Within ωB97M-V//ωB97X-D3(BJ), the gas-phase dissociative electron attachment e⁻ + SiMe2(NMe2)2 → SiMe(NMe2)2⁻ + CH3 (remark: not checked against measurements) is found to have a thermochemical threshold energy at 0 K of 2.99 eV.